{"formula": "Si", "sg": "Fd-3m", "case": "perfect screw dislocation, Burgers vector 1/2⟨110⟩, line along ⟨110⟩, core structure: shuffle set, in the middle of a six-membered ring, dipole array with cores 19 Å apart", "xc": "HSE06 on r2SCAN geometries", "remark": "not checked against measurements", "E/L (core + elastic) [eV/Å]": 1.100}
{"formula": "clean (101̄0)-oriented AlN surface", "case": "C atom (in C2H7Si; bonded to 3 H and Si; one of 2 alike) of reacted SiHMe3 (split into C2H7Si (on Al and N) and CH3 (on Al)), coverage 1.08 per nm²", "xc": "PBEsol ΔSCF on r2SCAN+rVV10 geometries", "remark": "its lab check passed, but had no case like this; other products may be lower", "C 1s core-level binding energy (CLBE, from the surface's pre-adsorption vacuum level, aligned to one measured peak) [eV]": 289.21}
{"formula": "silver cluster (n = 6) on a bare GaN(101̄0) substrate", "case": "unreacted with the surface", "xc": "r2SCAN+rVV10", "remark": "this method missed its lab check; a larger cell may hold a lower, longer shape", "energy of the heaped or upright form less the flat-lying form [eV]": 0.04}
{"formula": "isolated palladium atom on a free-standing hexagonal BN monolayer with a single boron vacancy", "xc": "HSE06+rVV10 on r2SCAN+rVV10 geometries", "remark": "not checked against measurements; leaving the opening costs more", "barrier to cross the sheet from its landing position [eV]": 1.65}
{"formula": "CuAl₂", "sg": "I4/mcm, No. 140", "case": "substitutional Ru on the Cu site", "xc": "PBEsol + defect scattering theory", "remark": "not checked against measurements", "Δρ0,avg/c in the dilute limit [μΩ cm per at.%]": 7.28}
{"formula": "hydroxylated (0001) face of wurtzite-phase ZnO with bridging OH at an areal density of 5.6 nm⁻²", "case": "band of the Si-O stretch of O bonded to Si and two Zn (one mode per cell) at the reacting site after the step O-H* + SiMe3(NMe2) → O-SiMe3* + HNMe2, 1.1 nm² cell", "xc": "DFT-PBEsol", "remark": "such values missed their lab check in r2SCAN+rVV10; the slab has an unscreened polarization field; the product may have lower forms", "band position (harmonic approximation) [1/cm]": 911}
{"formula": "surface reaction RhCl(CO)₂(ads) → RhCl(CO)(ads) + CO(ads) on NH-covered Rh(111) (4.0 NH per nm²)", "case": "1.01 nm² cell", "xc": "harmonic transition-state theory on RPBE//rev-vdW-DF2", "remark": "the barrier may be too high, as the path starts above the reactants' lowest state; the layer rearranges into a higher form than its reference, and a lower one may exist; the saddle is mainly another motion than the bond's breaking; may be too fast, as any rise to the separated fragments isn't counted", "log10 k_fwd (s⁻¹) at 200 °C": 8.0, "log10 k_fwd (s⁻¹) at 300 °C": 8.8, "log10 k_fwd (s⁻¹) at 400 °C": 9.4, "log10 of the reactive sticking coefficient at 300 °C, neglecting site blocking by the layer": 0.0}
{"formula": "the gas-phase reaction AlCl3(CO) → AlCl3 + CO", "xc": "CCSD(T)//PBE0-D3(BJ)", "bond dissociation enthalpy, ΔH_298 [kJ mol⁻¹]": 45.1}
{"formula": "silicon dangling bond back-bonded to three silicon atoms near the interface of SiO₂ with Si(001) (model #3)", "case": "0.8 Å into the Si from interface 2, total charge 0, reaction: Si• + H2 → Si-H + H", "xc": "DFT-r2SCAN", "remark": "one path at one site in one model; the end was held apart, and is no minimum; a doubtful saddle; no saddle lies above both ends; the same calculation in HSE06 missed its lab check", "reverse barrier [eV]": 0.00}
{"formula": "h-BN-like bulk Al₀.₇₅Sc₀.₂₅N (layers kept flat) with 6.25% of the cations replaced by Be and 2.08% of the N atoms removed for charge compensation", "case": "stress-free, one quasi-random Al33Sc12Be3N47 cell", "xc": "DFT-PBEsol", "remark": "not checked against measurements", "energy relative to the wurtzite phase [meV per formula unit]": 81.7}
{"formula": "Al(C2H5)2Cp adsorbed on Al/Sc-terminated Al3Sc(111)", "xc": "detailed balance with unit sticking on optB88-vdW//rev-vdW-DF2", "remark": "the same calculation in rev-vdW-DF2 missed its lab check on binding energies", "log10 k_des(200 °C) in s⁻¹": 3.3, "log10 k_des(300 °C) in s⁻¹": 6.1, "log10 k_des(400 °C) in s⁻¹": 8.1}
{"formula": "first transition state in the aqueous oxidation of the Ge-Si bond of Ge(GeH3)(SiH3)(OH)-SiH3 (a cluster model of SiGe) by peracetic acid", "case": "3 further explicit waters, etchant at 1 mol/L, multistep oxidation; at this point: Si-O forms", "xc": "ωB97M-V/SMD//B3LYP-D4", "Ge–Si(leaving group) Wiberg bond index": 0.96, "q_IAO(central Ge) [e]": 0.34, "IAO charge on the leaving Si [e]": 0.48}
{"formula": "a-In-Ga-O (cation ratio In:Ga = 1:5)", "case": "H atom (neighbours Ga at 1.67 Å (which has 4 O), In at 2.08 Å (5 O); nearest O at 2.50 and 2.55 Å) at an O vacancy holding one H (charge -1; as H on metal; the missing O was bonded to 1 In and 3 Ga; nearest metals Ga at 1.5 Å, Ga at 2.1 Å, Ga at 2.1 Å, In at 2.3 Å and In at 3.5 Å)", "xc": "LAK on r2SCAN geometries", "remark": "such values missed their lab check, which had only other elements; a learned potential made the glass; metals trap two of the electrons, and in HSE06 such forms are almost never as stable as charge +1", "NQCC C_Q for ²H [MHz]": 0.077, "asymmetry ηQ of the quadrupole coupling tensor": 0.03}
{"formula": "gaseous MoCl3(PMe3)", "case": "name: trichloro(trimethylphosphine)molybdenum", "xc": "ωB97M-V without VV10//ωB97X-D3(BJ)", "remark": "not checked against measurements; a ground state's spin is unsure", "mean electronic polarisability at zero frequency [Å^3]": 21.8}
{"formula": "reaction MoCp2Cl2* + Si* → MoCp2Cl* + SiCl* on Mo(110)", "xc": "optB88-vdW//rev-vdW-DF2", "remark": "this method puts whole depositions too far uphill", "reaction energy E_rxn, non-interacting separate adsorbates [eV]": -2.26}
{"formula": "a-InGaZnO (In:Ga:Zn = 1:3:6)", "case": "Ga atom (neighbours O at 1.82, 1.87, 1.92 and 2.06 Å; H at 1.71 Å; nearest metal Zn at 2.92 Å; 1.71 Å from the defect) at interstitial H (charge -1; as H on metal; nearest metals Ga at 1.7 Å, Zn at 1.8 Å, Ga at 2.2 Å, Ga at 2.6 Å and In at 3.5 Å)", "xc": "DFT-r2SCAN", "remark": "such values missed their lab check; a learned potential made the glass; usually not the lowest form at this charge", "NQCC C_Q for Ga-71 [MHz]": 13.5, "asymmetry ηQ of the quadrupole coupling tensor": 0.84}